Simulation summary

formula; space group; method; bulk modulus [GPa]
SnPbSi6; R3m; LDA; 73